1. tetragonal Zn3InO4 (I-42m): r²SCAN density 5.969 g/cm³, mean distance to the nearest neighbour 2.022 Å, lattice constant a 4.711 Å, lattice constant c 9.402 Å, mean distance from the In site to its 4 nearest neighbours 2.136 Å
2. tetragonal RhNi2Ag3 (P4/mmm): HSE density of states within about 0.2 eV of the Fermi level 0.344 states/eV per atom, spin polarisation near the Fermi level -30.47 %, largest spin moment on one atom 1.299 μB